DFT results

- RbGaH2AsO4F3 in C2/c: r2SCAN meta-GGA O 2p orbital occupancy per atom 5.0, band center ε_2p − E_VBM of occupied O states -2.05 eV, F 2p orbital occupancy per atom 5.6, band center ε_2p − E_VBM of occupied F states -2.03 eV
- C₁₀H₁₅NO₂S in P2₁, monoclinic: r2SCAN+rVV10 N 2p orbital occupancy per atom 4.2, band center ε_2p − E_VBM of occupied N states -3.17 eV, S 3p orbital occupancy per atom 1.9, band center ε_3p − E_VBM of occupied S states -6.98 eV
- Pd4Ag3Ga in I4/mmm: r2SCAN meta-GGA Pd 4d orbital occupancy per atom 9.4, DOS-weighted average of E − EF over occupied Pd 4d states -2.51 eV, Ag 4d orbital occupancy per atom 9.8, DOS-weighted average of E − EF over occupied Ag 4d states -4.45 eV, Ga 4s orbital occupancy per atom 1.3, DOS-weighted average of E − EF over occupied Ga 4s states -6.77 eV
- Ca4MgAu in C2/c: r2SCAN meta-GGA Au 5d orbital occupancy per atom 9.8, DOS-weighted average of E − EF over occupied Au 5d states -4.94 eV
- BaCu₃Te₃ in P6₃/m, hexagonal: r2SCAN+rVV10 Te 5p orbital occupancy per atom 4.9, DOS-weighted average of E − EF over occupied Te 5p states -2.86 eV
- Cs2K2OCl2 in I4/mmm: r2SCAN+rVV10 Cs 5p orbital occupancy per atom 5.9, band center ε_5p − E_VBM of occupied Cs states -9.30 eV, K 3p orbital occupancy per atom 6.0, band center ε_3p − E_VBM of occupied K states -13.61 eV, O 2p orbital occupancy per atom 5.4, band center ε_2p − E_VBM of occupied O states -0.42 eV
- Tl₆SeO₁₂ in R3̄, rhombohedral: r2SCAN meta-GGA Tl 6s orbital occupancy per atom 0.8, DOS-weighted average of E − EF over occupied Tl 6s states -5.25 eV, Tl 6p orbital occupancy per atom 0.7, DOS-weighted average of E − EF over occupied Tl 6p states -3.12 eV, Se 4p orbital occupancy per atom 1.5, DOS-weighted average of E − EF over occupied Se 4p states -5.77 eV
- LaNiPdAl in P-3m1: r2SCAN meta-GGA Pd 4d orbital occupancy per atom 9.3, DOS-weighted average of E − EF over occupied Pd 4d states -3.62 eV, Al 3p orbital occupancy per atom 2.2, DOS-weighted average of E − EF over occupied Al 3p states -2.84 eV
- C₆H₄BrNO₃ in P2₁/c, monoclinic: r2SCAN+rVV10 C 2p orbital occupancy per atom 2.6, band center ε_2p − E_VBM of occupied C states -5.32 eV, H 1s orbital occupancy per atom 0.7, band center ε_1s − E_VBM of occupied H states -6.65 eV, O 2p orbital occupancy per atom 4.3, band center ε_2p − E_VBM of occupied O states -4.41 eV
- Na₃Ca₂MoO₆ in C2/m, monoclinic: r2SCAN+U Mo 4d orbital occupancy per atom 3.5, band center ε_4d − E_VBM of occupied Mo states -4.62 eV, O 2p orbital occupancy per atom 5.2, band center ε_2p − E_VBM of occupied O states -3.07 eV
- Ba₂Pd₃ in Cmce, orthorhombic: r2SCAN meta-GGA Ba 5p orbital occupancy per atom 6.0, DOS-weighted average of E − EF over occupied Ba 5p states -14.09 eV, Pd 4d orbital occupancy per atom 9.6, DOS-weighted average of E − EF over occupied Pd 4d states -2.74 eV
- CsIn₂PuCl₆ in C2, monoclinic: r2SCAN+U Pu 5f orbital occupancy per atom 5.2, band center ε_5f − E_VBM of occupied Pu states -0.55 eV, Cl 3p orbital occupancy per atom 5.4, band center ε_3p − E_VBM of occupied Cl states -2.72 eV
- Sr₃Ge₄Si₂ in C2/m, monoclinic: r2SCAN meta-GGA Ge 4s orbital occupancy per atom 1.5, DOS-weighted average of E − EF over occupied Ge 4s states -8.73 eV, Ge 4p orbital occupancy per atom 3.2, DOS-weighted average of E − EF over occupied Ge 4p states -3.06 eV, Si 3p orbital occupancy per atom 3.1, DOS-weighted average of E − EF over occupied Si 3p states -3.48 eV
- NaAgMnTe₃ in P2₁/m, monoclinic: r2SCAN+rVV10 Te 5p orbital occupancy per atom 4.6, DOS-weighted average of E − EF over occupied Te 5p states -2.64 eV
- Ni2BiAs in Pbcm: r2SCAN meta-GGA Ni 3d orbital occupancy per atom 8.9, DOS-weighted average of E − EF over occupied Ni 3d states -2.07 eV, Bi 6s orbital occupancy per atom 1.9, DOS-weighted average of E − EF over occupied Bi 6s states -11.24 eV, Bi 6p orbital occupancy per atom 3.3, DOS-weighted average of E − EF over occupied Bi 6p states -3.72 eV
- ErSI in Pmmn, orthorhombic: r2SCAN+rVV10 Er 5d orbital occupancy per atom 1.8, S 3p orbital occupancy per atom 4.7, band center ε_3p − E_VBM of occupied S states -2.02 eV, I 5p orbital occupancy per atom 5.3, band center ε_5p − E_VBM of occupied I states -1.25 eV